Calculated properties

Fe7Ni (space group Fm-3m) by HSE12s (remark: not the ground state) -> density of states within about 0.2 eV of the Fermi level 0.419 states/eV per atom, spin polarisation near the Fermi level -50.48 %, largest spin moment on one atom 3.385 μB